When a V(F) center in Sc(TeO3)F (space group Pnna) is calculated with DD-RSH-CAM (remark: further charges may be stable), the (+/-) charge transition level above the VBM is 4.43 eV and the (+/-) charge transition level below the CBM is 1.51 eV.
We ran r²SCAN+U on the (01-18) surface of CrBO3 (space group R-3c) (ending in O over CrBO, from the bulk band edges) and found that its IP is 6.46 eV.
When the O(i)–Ti(Hf) complex in HfO2 (space group Pca2_1) is calculated with DFT (r2SCAN), the complex binding energy (positive means attraction) for Ti(Hf)⁰ + O(i)⁰ ⇌ (Ti(Hf)–O(i))⁰ is 0.36 eV, the complex binding energy (positive means attraction) for Ti(Hf)⁰ + O(i)²⁻ ⇌ (Ti(Hf)–O(i))²⁻ is 0.19 eV, the complex binding energy (positive means attraction) for Ti(Hf)⁻ + O(i)²⁻ ⇌ (Ti(Hf)–O(i))³⁻ is -0.10 eV and the complex binding energy (positive means attraction) for Ti(Hf)²⁻ + O(i)²⁻ ⇌ (Ti(Hf)–O(i))⁴⁻ is -0.37 eV.
We ran DFT (r2SCAN) on a vacancy of O next to a vacancy of O in α-Al2O3 (space group R-3c) (remark: v_O–v_O(-4) may not be converged; the host may rearrange around v_O–v_O(-4)) and found that its complex binding energy (positive means attraction) for V(O)²⁻ + V(O)²⁻ ⇌ (V(O)–V(O))⁴⁻ is 1.21 eV.